Calculated properties

Cu2SbAsS8 (space group C2)
functional: LDA
computed band gap Eg: 0.2 eV

O3 S1 (space group P2₁/c, monoclinic), biaxially strained by +3% in the (010) plane, cell otherwise fixed
functional: PET-OMAD-S+D3(BJ) (machine-learned potential)
lowest Γ-point phonon frequency excluding acoustic modes (imaginary reported as negative): 34.19 cm-1